[HSE06 + one-dimensional multiphonon theory] GaAs, point defect v(As), total magnetic moment 0 μB for q = +1 and 1 μB for q = 0 (remark: one charge is never the lowest (negative U); such values missed their lab check badly, and real capture can be far faster): direct multiphonon-emission cross section for valence-band hole capture at 150 K, q = 0 = 2.6e-23 cm², direct multiphonon-emission cross section for valence-band hole capture at 450 K, q = 0 = 2.2e-19 cm², direct multiphonon hole capture coefficient at 300 K for the defect in charge state 0 = 1.1e-13 cm³/s, activation energy of the hole capture cross section near 300 K for charge state 0 = 0.22 eV